Simulation summary

double perovskite NbAlSr2O6; revPBE; V/N: 12 Å³ per atom
1T-VCl2; DFT-PBEsol; V/N: 21 Å³ per atom